First-principles data

- MgTi5N6 in C2/m: r²SCAN computed band gap 0.0 eV
- CdPt3O6 in Cmmm: HSE computed band gap 1.2 eV